{"formula": "Sm₅Ru₂", "sg": "C2/c", "xc": "r2SCAN", "mean Sm Bader volume [Å³]": 24.8, "mean Ru Bader volume [Å³]": 33.3}
{"formula": "NbV₃C₂", "sg": "Imma", "xc": "r2SCAN", "mean Nb Bader volume [Å³]": 14.8, "mean V Bader volume [Å³]": 11.0, "mean C Bader volume [Å³]": 11.7}
{"formula": "CaAg₂F₆", "sg": "P1̄", "xc": "r2SCAN+rVV10", "mean Ag Bader volume [Å³]": 14.9, "mean Ca Bader volume [Å³]": 11.4, "mean F Bader volume [Å³]": 13.3}
{"formula": "Hf₂MnRu", "sg": "Fm3̄m", "xc": "r2SCAN", "mean Hf Bader volume [Å³]": 13.9, "mean Mn Bader volume [Å³]": 16.2, "mean Ru Bader volume [Å³]": 23.0}
{"formula": "SrAg₄In₈", "sg": "I4/mmm", "xc": "r2SCAN", "mean Sr Bader volume [Å³]": 20.9, "mean Ag Bader volume [Å³]": 21.1, "mean In Bader volume [Å³]": 24.3}
{"formula": "Rb₃Sc₂Br₉", "sg": "P6₃/mmc", "xc": "r2SCAN+rVV10", "mean Rb Bader volume [Å³]": 29.9, "mean Sc Bader volume [Å³]": 10.2, "mean Br Bader volume [Å³]": 38.4}
{"formula": "Ba₆PSe₄", "sg": "Cmcm", "xc": "r2SCAN+rVV10", "mean Ba Bader volume [Å³]": 31.7, "mean P Bader volume [Å³]": 49.5, "mean Se Bader volume [Å³]": 42.6}
{"formula": "NiRu4Ir5", "sg": "P4/mmm", "xc": "r2SCAN", "mean Ni Bader volume [Å³]": 9.9, "mean Ru Bader volume [Å³]": 12.7, "mean Ir Bader volume [Å³]": 15.0}
{"formula": "Bi2(SO4)3", "sg": "P21/c", "xc": "r2SCAN", "mean Bi Bader volume [Å³]": 18.2, "mean S Bader volume [Å³]": 3.5, "mean O Bader volume [Å³]": 16.8}
{"formula": "Ba2ScO3F", "sg": "I4mm", "xc": "r2SCAN", "mean Ba Bader volume [Å³]": 24.1, "mean Sc Bader volume [Å³]": 8.3, "mean O Bader volume [Å³]": 14.9, "mean F Bader volume [Å³]": 15.2}
{"formula": "NbWMn₄", "sg": "F4̄3m", "xc": "r2SCAN", "mean Nb Bader volume [Å³]": 14.9, "mean W Bader volume [Å³]": 19.5, "mean Mn Bader volume [Å³]": 12.5}
{"formula": "CoSb₂F₈", "sg": "C2/m", "xc": "r2SCAN+U+rVV10", "mean Co Bader volume [Å³]": 9.9, "mean Sb Bader volume [Å³]": 19.7, "mean F Bader volume [Å³]": 14.6}
{"formula": "Ga₃PSe₃", "sg": "Pmn2₁", "xc": "r2SCAN", "mean Ga Bader volume [Å³]": 14.8, "mean P Bader volume [Å³]": 26.1, "mean Se Bader volume [Å³]": 31.9}
{"formula": "MnIn12", "sg": "Im-3", "xc": "r2SCAN", "mean Mn Bader volume [Å³]": 16.6, "mean In Bader volume [Å³]": 25.6}
{"formula": "Sc₅O₅N", "sg": "C2/m", "xc": "r2SCAN", "mean Sc Bader volume [Å³]": 8.9, "mean O Bader volume [Å³]": 13.9, "mean N Bader volume [Å³]": 13.7}
{"formula": "TaTe₃", "sg": "P2₁/m", "xc": "r2SCAN+rVV10", "mean Ta Bader volume [Å³]": 15.6, "mean Te Bader volume [Å³]": 32.5}